crystal & symmetry & system & functional & remark & result \\
\hline
bare β-Si3N4(0001) & - & surface Si atom (bonded to 3 N, and to C of the adsorbate; 0.2 Å below the adsorbate-free surface's top heavy atom; one of 2 alike) beside reacted MgCp2 (split into C5H5Mg (on N and Si) and C5H5 (on Si)), coverage 0.67 per nm² & r²SCAN ΔSCF on r²SCAN+rVV10 geometries & its lab check passed, but had no case like this; the surface is metastable, as it has a lower form; other products may be lower & BE(Si 2p3/2) relative to E$_{vac}$ of the surface prior to adsorption (single-line experimental calibration) 106.69 eV; ΔBE(Si 2p3/2) vs. the substrate peak -0.12 eV; Si 2p3/2 CLS in the initial-state approximation, relative to the substrate peak 0.00 eV; relaxation contribution to the Si 2p3/2 chemical shift with respect to the substrate peak -0.12 eV \\
reaction Co(iPr-amd)2* → Co(CH3CH(CH3)NC(CH2)NCH(CH3)CH3)(iPr-amd)* + H* on Si-terminated CoSi2(111) precovered with 4.0 CH3 per nm² & - & 1.49 nm² cell, iPr-amd: N,N'-diisopropylacetamidinate & harmonic transition-state theory on rev-vdW-DF2 & this method missed its lab check on clean surfaces' barriers; may be too fast, as any rise to the separated fragments isn't counted & lg(k$_{fwd}$/s⁻¹) at 200 °C -0.5; lg(k$_{fwd}$/s⁻¹) at 300 °C 1.7; lg(k$_{fwd}$/s⁻¹) at 400 °C 3.3; log10 of the reactive sticking probability at 300 °C, assuming no blocking by the layer -6.6 \\
hexagonal vanadium aluminum carbide & P6$_3$/mmc, #194 & vacancy-mediated palladium diffusion, substituting for Al, as a complex with a vacant Al site & PBEsol on r²SCAN geometries & not checked against measurements; activation energies built on it missed their lab check & in-plane migration barrier, (001) plane 0.92 eV; highest saddle-point energy for solute jumps, relative to the most stable solute–vacancy pair 0.92 eV \\
bare WC(0001), ending in W & - & ordered monolayer of the carboxylic acid C9H18O2 (R-COOH → RCOO* + ½ H2, R = octyl), 4.55 molecules per square nanometre, with 1 in the computational cell & r²SCAN+rVV10 on rev-vdW-DF2 geometries & this kind of calculation missed its lab check; such changes were mostly too negative; a carboxylate has bent over, and binds through its carbon too & work function shift relative to the uncoated surface -0.74 eV \\
MoSi2 & I4/mmm & Sb migration by the vacancy mechanism, on Si's site, paired with a vacancy of Si & r²SCAN & not checked against measurements; may not be converged with the cell's size & impurity–vacancy binding energy (positive if attractive) 1.04 eV \\
amorphous In-Ga-Zn oxide (In:Ga:Zn = 1:4:1) & - & Ga atom (with a share of the trapped electrons; neighbours O at 1.88, 1.90, 2.05 and 2.14 Å; nearest metal Ga at 2.44 Å; 3.93 Å from the defect) at an O vacancy holding one H (charge -1; as H on metal; the missing O was bonded to 1 In, 2 Ga and 1 Zn; nearest metals Ga at 1.7 Å, Zn at 2.1 Å, In at 2.3 Å, Ga at 2.6 Å and Ga at 3.4 Å) & r²SCAN ΔSCF & not checked against measurements; a learned potential made the glass; metals trap two of the electrons, and in HSE06 such forms are almost never as stable as charge +1; includes a lasting rearrangement of the glass; without the cell's charged background, about 0.2 eV higher per unit of positive charge & XPS chemical shift ΔE$_b$ of the Ga 2p level relative to its mean in the defect-free film -0.43 eV \\
the reaction HCHO* → HCO* + H* on Rh(111) precovered with 11.9 F per nm² & - & 1.01 nm² cell & harmonic transition-state theory on r²SCAN+rVV10//rev-vdW-DF2 & the same calculation in rev-vdW-DF2 missed its lab check on clean surfaces' barriers; the barrier may be too high, as the path starts above the reactants' lowest state; only an estimate, as no saddle converged; the slab's lower magnetic state isn't used & lg(k$_{fwd}$/s⁻¹) at 200 °C 0.9; lg(k$_{fwd}$/s⁻¹) at 300 °C 3.1; lg(k$_{fwd}$/s⁻¹) at 400 °C 4.6 \\
terbium-doped tetragonal Hf$_{0.5}$Zr$_{0.5}$O$_2$ (space group P42/nmc) with Tb on 6.25% of its cation sites and compensating vacancies on 1.56% of its O sites & - & cell and ions relaxed to zero stress, single Hf$_{15}$Zr$_{15}$Tb$_2$O$_{63}$ SQS cell & r²SCAN+rVV10 & not checked against measurements & average high-frequency dielectric constant ε$_∞$ 4.89 \\